compound  symmetry  system  functional  remark  result  measured
low-temperature Ru2Ge3  -  helium at an interstitial site (He_i)  r2SCAN  -  binding energy of a single interstitial He atom -2.81 eV; volume change on inserting one He atom 6.1 Å³; total magnetic moment of the cell with one extra He atom relative to the pristine cell 0.00 Bohr magnetons  -
CaAg2S2  P-3m1  -  r2SCAN  -  mean atomic volume 20.7 A^3/atom  -
VSb7As24Te48  Cm  -  r²SCAN+rVV10  -  theoretical density 5.91 g cm⁻³; energy above the lowest-energy combination of other phases 29 meV/atom; cohesive energy 2.75 eV atom⁻¹  -
Cs2VSe3  Cmcm  -  r²SCAN+rVV10  the magnetic order is undecided  maximum atomic magnetic moment μ_max 1.11 Bohr magnetons; μ_0M_s 0.06 T; E(lowest non-FM order) − E(FM) 0.0 meV per magnetic atom  -
Tl2Ag2GeTe4  Ibam  -  r2SCAN  -  net magnetic moment μ 0.00 μB per atom  -
RaZrO3  Pm-3m  -  HSE06  -  calculated minimum vertical gap between the valence and conduction bands 4.84 eV; calculated Eg (with SOC) 4.65 eV  -
Zr2TiN  R-3m  -  r2SCAN  -  E_f -0.92 eV atom⁻¹  -
SrCaZn2As3  C2/m  magnesium at an interstitial site (Mg_i)  the study of a defect (r²SCAN, against HSE06's band edges)  -  defect formation energy at mid-gap under the most favorable growth conditions 2.27 eV; formation energy of the interstitial with the Fermi level at midgap, referenced to the pure element 0.76 eV  -
ThFe3Al2  P6/mmm  -  r2SCAN  -  mean atomic volume 16.4 A^3/atom  -
Nd2CuTe4  P21  -  r2SCAN  -  G-modulus 28 GPa; Young's modulus E 72 GPa  -
Ba2Cu2HfSe5  C2/m  -  r2SCAN  -  net magnetic moment μ 0.00 μB per atom  -
black dioptase (copper(II) metasilicate)  -  (10-11)-oriented surface  r2SCAN  -  adsorption energy of the undissociated CH4 molecule with the r²SCAN meta-GGA -0.27 eV  -
Y3P2Se  P-3m1  -  r²SCAN+rVV10  -  bulk elastic modulus 89 GPa  -
Ba2Ti3Nb4O18  P21/c  -  HSE06  -  net magnetic moment μ 0.00 μB per atom  -
Na4Al3Si3O12(OH)  R3c  -  r²SCAN+rVV10  -  mean atomic volume 13.7 A^3/atom  -
TiTa3Nb2  Cmmm  (110) surface  PBEsol  -  surface energy per unit area 2.43 J m-2  -
LiPd6Ge  Fm-3m  -  r2SCAN  -  bulk elastic modulus 158 GPa  -
Zn3Te2Se  Cc  -  G0W0@r²SCAN  -  quasi-particle gap from single-shot GW 2.48 eV  -
ScHf2Sn  Cmcm  -  r2SCAN  -  mean atomic volume 23.3 A^3/atom  -
Mn13Fe11O32  P-1  -  r²SCAN+U  -  E_f -1.89 eV atom⁻¹  -
(102) LaFe2AsN surface  Cmcm  -  r2SCAN  -  surface energy per unit area 0.96 J m-2  -
orthorhombic YVO3  -  -  r2SCAN  -  theoretical density 5.56 g cm⁻³; energy above the lowest-energy combination of other phases -41 meV/atom; cohesive energy 6.77 eV atom⁻¹  -
Li2MgGe  F-43m  -  r²SCAN+rVV10  -  E_f -0.37 eV atom⁻¹  -
Hg7Cd24PdTe32  Cmm2  -  r²SCAN+rVV10  the magnetic order is undecided  maximum atomic magnetic moment μ_max 0.67 Bohr magnetons; μ_0M_s 0.01 T; E(lowest non-FM order) − E(FM) 0.0 meV per magnetic atom  -
Ca2Rh12Sb7  P-6  -  r2SCAN  -  mean atomic volume 18.2 A^3/atom  -
silver gallium ditelluride  I-42d  -  DD-r²SCANH with spin-orbit coupling  -  calculated band gap 1.04 eV  band gap 1.32 eV (chalcopyrite, direct)
Zr3O3N2  Cmcm  -  HSE06  -  calculated band gap 4.10 eV  -
pyroxene-type BiGaO3  -  -  a fit to the RPA's screening (on r²SCAN's bands)  -  screening parameter 1.34 Å⁻¹  -
(11-22) Sc5Ru3 surface  P63/mcm  -  r2SCAN  -  surface energy per unit area 1.38 J m-2  -
RhMo7(P2O7)8  P-1  -  r²SCAN+U  -  mean atomic volume 12.8 A^3/atom  -
In2SbSe  P4/mmm  -  r2SCAN  -  theoretical density 6.74 g cm⁻³; energy above the lowest-energy combination of other phases 109 meV/atom; cohesive energy 2.82 eV atom⁻¹; D(EF) 0.30 per eV per atom  -
CoPt2  I4/mmm  double counting: fixed, kelvin: 600  r²SCAN+DMFT at 600 K with a fixed double counting  -  DMFT magnetic-ion character of the band-edge states (lesser of the two edge values, 0 if there is no gap or a broad band defines it) 0.00 %  -